Simulation summary

PBEsol run on trigonal intermetallic Fe₂NiAl₃ (P3̄m1) finished: formation energy per atom = -0.5 eV/atom
PBEsol run on cubic ruthenium antimonide (Ru₃Sb) (Pm3̄m) finished: formation energy per atom = 0.3 eV/atom
SCAN run on orthorhombic cobalt hafnium zirconium silicide (Co₄HfZrSi₄) (Cmmm) (remark: doubtful: it includes the strain energy of another functional's geometry) finished: formation energy per atom = -0.8 eV/atom
PBE run on rhombohedral lead cadmium fluoride (PbCdF₄) (R3̄m) finished: formation energy per atom = -2.3 eV/atom
SevenNet-0 (machine-learned potential) run on orthorhombic ruthenium iridium oxide (RuIrO₄) (Cmmm) finished: formation energy per atom = -0.9 eV/atom
PET-MAD-S 1.6 (machine-learned potential) run on orthorhombic titanium tantalum sulfide (TiTaS₂) (Imm2) finished: formation energy per atom = -1.3 eV/atom
PBEsol+D3 run on Ga4Al2As5P (P1) finished: formation energy per atom = -0.4 eV/atom
PBE run on rhombohedral Pb₂SSe (R3̄m) finished: formation energy per atom = -0.6 eV/atom
PBEsol run on orthorhombic palladium nickel germanide (PdNiGe₂) (Pmn2₁) finished: formation energy per atom = -0.4 eV/atom
r2SCAN run on Hf2NbC3 (Immm) (remark: doubtful: it includes the strain energy of another functional's geometry) finished: formation energy per atom = -1.0 eV/atom
PBEsol run on Y2Sc3N5 (Immm) finished: formation energy per atom = -1.9 eV/atom
r2SCAN run on tetragonal Zr₂CN (P4/mmm) finished: formation energy per atom = -1.6 eV/atom
PBEsol run on orthorhombic SnGeSc₂In₂Se₈ (C222) finished: formation energy per atom = -0.8 eV/atom
rSCAN run on cubic tantalum iron bismuth antimonide (Ta₄Fe₄Bi₃Sb) (P4̄3m) finished: formation energy per atom = 0.1 eV/atom
r2SCAN run on TaMoC2 (P-6m2) finished: formation energy per atom = -0.3 eV/atom
PET-OMat-S (machine-learned potential) run on HfSnS4 (C2/m), sheet, 1 layer (remark: doubtful: it includes the strain energy of another functional's geometry) finished: formation energy per atom = -0.9 eV/atom